Calculated properties

When H2 adsorbed on a full inhibitor layer of trimethylamine (bound by NMe3 → C3H8N* + ½ H2; 3.4 per nm²) on pristine W(110) (A = 1.48 nm² per cell) is calculated with rev-vdW-DF2//r2SCAN+rVV10 (remark: r2SCAN+rVV10 missed its lab check on layers' densities and losses), the energy change on adsorption of the intact molecule (negative if bound) is -0.05 eV.